First-principles data

Crystal	Case	Method	Remark	Result
Cl adsorbed on clean Mo(100), coverage 5.1 nm⁻²	0.79 nm² cell	r2SCAN+rVV10	a rebuilt layer, which a real surface needn't reach; r2SCAN+rVV10's magnetism here may be an artefact	mean Bader charge per added chlorine atom bonded to 2 Mo -0.62 e; r(Cl-Mo), average bond length for added Cl atoms bonded to 2 Mo 2.482 Å
tellurantimony (diantimony tritelluride)	B replacing Sb	HSE06	a further charge may be stable; this method missed its lab check	only stable charge state q 0.00 e